First-principles data

compound; symmetry; functional; result
MnCoPdGa; F-43m, #216; r²SCAN with spin–orbit coupling; spin magnetization μ₀M 1.13 T
TmLuCu2O2Se2; P4mm, #99; r²SCAN; "Bader partial charge averaged over Tm sites 2.12 e; Bader partial charge averaged over Lu sites 2.13 e; Bader partial charge averaged over Cu sites 0.35 e; Bader partial charge averaged over O sites -1.40 e; Bader partial charge averaged over Se sites -1.07 e"
CsCrP2O7; P21/c; r²SCAN+U shifted to the HSE06 gap; "n(0) 1.68; electronic dielectric constant 2.82; RI at 589 nm 1.70; Δn(λ → ∞) 0.024; optical birefringence at 589 nm 0.027; Abbe value 54"
FeNiPd4; C2/m, #12; r²SCAN; V/N 14.0 Å^3/atom